Simulation summary

Formula, Symmetry, Method, in-plane electron mass [m₀], Electron DOS effective mass [m₀], Nc at 300 K [per cm³], E(next same-spin CB) − E(lowest CB) [eV], Opposite-spin CB edge relative to the overall CB minimum [eV], Hole effective mass mp* [m₀]
V5NaBr12, No. 1, r²SCAN+U+rVV10, 12, 6.0, 3.7e+20, 1.53, 1.52, 16